Calculated properties

formula & space group & method & remark & formation energy from the elements [eV/atom] \\
\hline
Ta₅NbCN₂ & P3m1, #156 & PET-OMat-S (machine-learned potential) & - & -0.77 \\
Li₂YInSeS₃ & Pm, #6 & r²SCAN & - & -1.57 \\
Sn₃PbTe₄ (tin lead telluride) & Pm-3m, #221 & PBEsol & - & -0.31 \\
Au₄TeSe₅ & I4/m, #87 & WC & doubtful: it includes the strain energy of another functional's geometry & 0.02 \\
Ta-Au-Mg compound Ta₂AuMg & P4/mmm, #123 & rSCAN & - & 0.18 \\
SrSnP & P4/nmm & r²SCAN & - & -0.88 \\
Cs₂Au₂ZrS₃Se & P1, #1 & optB88-vdW & - & -1.12 \\
Sr₂BiTaO₆ (strontium bismuth tantalum oxide) & C2/m, #12 & r2SCAN+D3(BJ) & doubtful: it includes the strain energy of another functional's geometry & -2.80 \\
LaBiGa2O6 & Imm2 & optB88-vdW & - & -2.32 \\
Sc₂InSe (scandium indium selenide) & R3m, #160 & PBEsol & - & -1.01 \\
Bi₂As₃P₃S₁₂ & Pm, #6 & PET-MAD-S 1.6+D3(BJ) (machine-learned potential) & - & -0.22 \\
Ni₂SnSb (nickel tin antimonide) & P-6m2, #187 & LAK & - & -0.12 \\
Cu₂GaScTe₄ (copper gallium scandium telluride) & I-4, #82 & PBEsol & - & -0.39 \\
MgPb₃O₄ (magnesium lead oxide) & P-43m, #215 & GAM & - & -1.10 \\
NaCdP (sodium cadmium phosphide) & F-43m, #216 & RPA@r2SCAN & - & -0.39 \\
Ca-Au-Zn compound Ca₄AuZn & P4/mmm, #123 & r²SCAN & - & -0.38 \\
Ba2AgCu & P4/mmm & LDA & - & -0.03 \\
Mg-Sc-Zn-Pt compound MgScZnPt & P4mm, #99 & LDA & - & -0.68 \\
HfTiS₂Se₂ & P3m1, #156 & r2SCAN+rVV10 & - & -1.56 \\
ScIn3AlN5 & R3m & PET-MAD-S 1.6 (machine-learned potential) & - & -0.69 \\
BeCu₂SnSe₄ (beryllium copper tin selenide) & I-4, #82 & SevenNet-0 (machine-learned potential) & - & -0.42 \\
SnSiO4 & Pmmm & WC & doubtful: it includes the strain energy of another functional's geometry & -2.00 \\
Ca₄ZnCdAs₄ (calcium zinc cadmium arsenide) & Cm, #8 & LDA & - & -1.02 \\
Hf8In & I4/mmm & HSE06 & - & -0.04 \\